Task: estimate the DFT-r2SCAN result for a cubic Co₂GaGe(110) slab (Fm3̄m, no. 225) (film thickness 8.1 Å).
Answer: electronic density of states near the Fermi level (within about 0.2 eV) 0.493 states/eV per atom, near-E_F spin polarization 12.11 % and largest single-site spin moment (m_max) 0.644 μB

Q: What does DFT-PBEsol give for tetragonal ordered Sn₀.₅Ge₀.₅Se₂ (P4̄2c, no. 112)?
A: The electron effective mass m* is 0.11 m0.

Q: What does DFT-r2SCAN give for Bi substituting for Te (site 3 of 4) in TaMo3S4Te4 (Pm) (1 in 8)?
A: The electronic density of states near the Fermi level (within about 0.4 eV) is 0.272 states/eV per atom.

Q: What does DFT-PBEsol give for a (110) film of YSc2Ni3 (about 9 Å thick)?
A: The electronic density of states near the Fermi level (within about 0.2 eV) is 0.686 states/eV per atom.